Calculated properties

When an O atom (bonded to 3 In and 1 Ga; 3.78 Å from the defect) at an O vacancy holding two H (charge 0; as two H on metals; the missing O was bonded to 1 In and 2 Ga; nearest metals Ga at 2.0 Å, Ga at 2.1 Å, In at 2.4 Å, In at 2.9 Å and Ga at 3.6 Å) in amorphous In-Ga oxide (In:Ga = 2:1) is calculated with r2SCAN (remark: not checked against measurements; a learned potential made the glass; with the core hole its sign may differ), the O 1s binding energy shift in the initial-state approximation, relative to the O mean in the pristine film is -0.34 eV and the initial-state O 1s core-level binding energy shift relative to the same atom in the defect-free structure is 0.04 eV.